pre-reaction complex for the gas-phase abstraction reaction Al(CH3)3 + F → Al(CH2)(CH3)2 + HF, doublet
functional: PBE0-D3(BJ)//ωB97X-D3(BJ)
remark: not checked against measurements
enthalpy at 298 K relative to the separated reactants: -344.8 kJ/mol

reactant complex of the gas-phase oxidative addition Ru(Me-amd)2(CO) + N2H4 → Ru(Me-amd)2(NH2)2(CO), singlet; Me-amd: N,N'-dimethylacetamidinate
functional: PBE0-D3(BJ)//ωB97X-D3(BJ)
remark: not checked against measurements
enthalpy at 298 K relative to the separated reactants: -112.8 kJ/mol

product complex of the gas-phase ligand exchange Ni(acac)2 + SiH2I2 → Ni(acac)I + SiH2IOC(CH3)(CHC(CH3)(O)), triplet; acac: acetylacetonate
functional: ωB97M-V//ωB97X-D3(BJ)
remark: not checked against measurements; a ground state's spin is unsure
enthalpy at 298 K relative to the separated reactants: -98.8 kJ/mol

gas-phase adduct of TaBr4F with HF preceding protonolysis to TaBr3F2 and HBr, singlet
functional: ωB97M-V//ωB97X-D3(BJ)
remark: not checked against measurements
enthalpy at 298 K relative to the separated reactants: -29.0 kJ/mol

the reactant complex of the gas-phase protolysis Al(CH3)2(NH2) + NH3 → Al(CH3)(NH2)2 + CH4, singlet
functional: ωB97M-V//ωB97X-D3(BJ)
remark: not checked against measurements
enthalpy at 298 K relative to the separated reactants: -82.5 kJ/mol

post-reaction complex of the abstraction Ti(CH3)Cl3 + CH3 → Ti(CH3)Cl2 + CH3Cl in the gas phase, doublet
functional: PW6B95-D3(BJ)//ωB97X-D3(BJ)
remark: not checked against measurements
enthalpy at 298 K relative to the separated reactants: -4.2 kJ/mol

gas-phase pre-insertion complex of WOF4 and SiF2 leading to WO(SiF3)F3, singlet
functional: ωB97M-V//ωB97X-D3(BJ)
remark: not checked against measurements
enthalpy at 298 K relative to the separated reactants: -41.5 kJ/mol

the reactant complex of the gas-phase abstraction TiCpCl3 + GeH3 → TiCpCl2 + GeH3Cl, doublet
functional: PW6B95-D3(BJ)//ωB97X-D3(BJ)
remark: not checked against measurements
enthalpy at 298 K relative to the separated reactants: -10.2 kJ/mol

the reactant complex of the gas-phase protolysis Hf(N(CH3)2)3Cp + HCOOH → Hf(N(CH3)2)2(HCOO)Cp + HN(CH3)2, singlet
functional: PBE0-D3(BJ)//ωB97X-D3(BJ)
remark: not checked against measurements
enthalpy at 298 K relative to the separated reactants: -56.6 kJ/mol

product complex for the gas-phase silylation reaction GaF3 + Si2Cl6 → Ga(SiCl3)F2 + SiCl3F, singlet
functional: PW6B95-D3(BJ)//ωB97X-D3(BJ)
remark: not checked against measurements
enthalpy at 298 K relative to the separated reactants: -130.8 kJ/mol

reactant complex of the gas-phase abstraction Ru(EtCp)2 + F → Ru(cyclo[C(CH2CH2)CHCHCHCH])(EtCp) + HF, doublet
functional: r²SCAN-D4//ωB97X-D3(BJ)
remark: not checked against measurements
enthalpy at 298 K relative to the separated reactants: -196.3 kJ/mol

initial complex of ScH2Br with AlH3 on the gas-phase ligand-exchange pathway to ScH3 + AlH2Br, singlet
functional: r²SCAN-D4//ωB97X-D3(BJ)
remark: not checked against measurements
enthalpy at 298 K relative to the separated reactants: -195.7 kJ/mol

post-reaction complex of the gas-phase protolysis AlHCl2 + H2 → AlH2Cl + HCl, singlet
functional: PBE0-D3(BJ)//ωB97X-D3(BJ)
remark: not checked against measurements
enthalpy at 298 K relative to the separated reactants: 112.0 kJ/mol

the reactant complex of the gas-phase ligand exchange RhH2Cl + AlH3 → RhH3 + AlH2Cl, singlet
functional: ωB97M-V//ωB97X-D3(BJ)
remark: not checked against measurements
enthalpy at 298 K relative to the separated reactants: -210.8 kJ/mol

product complex (PC) for the ligand exchange HfF4(g) + In(CH3)3(g) → Hf(CH3)F3(g) + In(CH3)2F(g), singlet
functional: r²SCAN-D4//ωB97X-D3(BJ)
remark: not checked against measurements
enthalpy at 298 K relative to the separated reactants: -79.6 kJ/mol

reactant complex of the gas-phase protolysis MoO2(acac)2 + CH3CH(CH3)OH → MoO2(CH3CH(CH3)O)(acac) + Hacac, singlet; Hacac: acetylacetone (enol), acac: acetylacetonate
functional: PBE0-D3(BJ)//ωB97X-D3(BJ)
remark: not checked against measurements
enthalpy at 298 K relative to the separated reactants: -39.9 kJ/mol

the product complex of the gas-phase ligand exchange Ir(hfac)(CO)2 + AlCl3 → IrCl(CO)2 + Al(hfac)Cl2, singlet; hfac: hexafluoroacetylacetonate
functional: ωB97M-V//ωB97X-D3(BJ)
remark: not checked against measurements
enthalpy at 298 K relative to the separated reactants: -149.1 kJ/mol

the reactant complex of the gas-phase abstraction Ta(CH3)3Cl2 + Cl → Ta(CH2)(CH3)2Cl2 + HCl, doublet
functional: r²SCAN-D4//ωB97X-D3(BJ)
remark: not checked against measurements
enthalpy at 298 K relative to the separated reactants: -47.0 kJ/mol

pre-reactive complex of the abstraction GeCl2 + SiCl3 → GeCl + SiCl4 in the gas phase, doublet
functional: r²SCAN-D4//ωB97X-D3(BJ)
remark: not checked against measurements
enthalpy at 298 K relative to the separated reactants: -110.3 kJ/mol

the reactant complex of the gas-phase insertion SiCl(CH3)3 + GeH2 → CH3Si(CH3)2GeH2Cl, singlet
functional: ωB97M-V//ωB97X-D3(BJ)
remark: not checked against measurements
enthalpy at 298 K relative to the separated reactants: -41.3 kJ/mol

the product complex of the gas-phase ligand exchange Rh(acac)(cod) + AlCl3 → Rh(cod)Cl + Al(acac)Cl2, singlet; acac: acetylacetonate, cod: 1,5-cyclooctadiene
functional: PBE0-D3(BJ)//ωB97X-D3(BJ)
remark: not checked against measurements
enthalpy at 298 K relative to the separated reactants: -198.5 kJ/mol

product complex (PC) for the ligand exchange Sn(CH3)Cl3(g) + Al(CH3)3(g) → Sn(CH3)2Cl2(g) + Al(CH3)2Cl(g), singlet
functional: ωB97M-V//ωB97X-D3(BJ)
remark: not checked against measurements
enthalpy at 298 K relative to the separated reactants: -154.4 kJ/mol

post-reaction complex of the gas-phase protolysis W(CH3O)2F4 + CH3OH → W(CH3O)3F3 + HF, singlet
functional: PBE0-D3(BJ)//ωB97X-D3(BJ)
remark: not checked against measurements
enthalpy at 298 K relative to the separated reactants: -27.0 kJ/mol

the reactant complex of the gas-phase insertion Pt(MeCp)(CH3)3 + GeH2 → Pt(GeH2CH3)(MeCp)(CH3)2, singlet
functional: PW6B95-D3(BJ)//ωB97X-D3(BJ)
remark: not checked against measurements
enthalpy at 298 K relative to the separated reactants: -114.7 kJ/mol

intermediate of the gas-phase ligand exchange TiCpCl3 + Al(CH3)3 → Ti(CH3)Cl3 + Al(CH3)2Cp, singlet, with both the old and the new bonds
functional: r²SCAN-D4//ωB97X-D3(BJ)
remark: not checked against measurements
enthalpy at 298 K relative to the separated reactants: 94.0 kJ/mol

initial complex of MoF5 with SiH2I2 on the gas-phase ligand-exchange pathway to MoF4I + SiH2FI, doublet
functional: ωB97M-V//ωB97X-D3(BJ)
remark: not checked against measurements
enthalpy at 298 K relative to the separated reactants: -32.7 kJ/mol

gas-phase adduct of SiH2FN(CH3)2 with HF preceding protonolysis to SiHF2N(CH3)2 and H2, singlet
functional: PW6B95-D3(BJ)//ωB97X-D3(BJ)
remark: not checked against measurements
enthalpy at 298 K relative to the separated reactants: -26.3 kJ/mol

reactant complex (RC) of the oxidative addition Co(CO)2(NO)(g) + HBr(g) → CoHBr(CO)2(NO)(g), singlet
functional: ωB97M-V//ωB97X-D3(BJ)
remark: not checked against measurements; spin-contaminated
enthalpy at 298 K relative to the separated reactants: -35.4 kJ/mol

gas-phase adduct of Zr(CH3O)2Cl2 with CH3OH preceding protonolysis to Zr(CH3O)3Cl and HCl, singlet
functional: PBE0-D3(BJ)//ωB97X-D3(BJ)
remark: not checked against measurements
enthalpy at 298 K relative to the separated reactants: -62.1 kJ/mol

intermediate of the gas-phase reaction Mo(N(CH3)2)4 + Si(NH2)4 → Mo(N(CH3)2)3(NH2) + Si(NH2)3(N(CH3)2), singlet, with both the old and the new bonds; second reactant: a molecular model of an amino group; surface modeled: silicon nitride
functional: PBE0-D3(BJ)//ωB97X-D3(BJ)
remark: not checked against measurements; spin-contaminated
enthalpy at 298 K relative to the separated reactants: 9.2 kJ/mol

intermediate of the gas-phase reaction Hf(CH3O)(MeCp)2(CH3) + SiH(NH2)3 → HfH(MeCp)2(CH3) + Si(NH2)3(OCH3), singlet, with both the old and the new bonds; second reactant: a molecular model of a hydride on nitride; surface modeled: silicon nitride
functional: PW6B95-D3(BJ)//ωB97X-D3(BJ)
remark: not checked against measurements
enthalpy at 298 K relative to the separated reactants: -1.8 kJ/mol

the reactant complex of the gas-phase insertion SiH2Cl2 + GeH2 → GeH2ClSiH2Cl, singlet
functional: PBE0-D3(BJ)//ωB97X-D3(BJ)
remark: not checked against measurements
enthalpy at 298 K relative to the separated reactants: -41.8 kJ/mol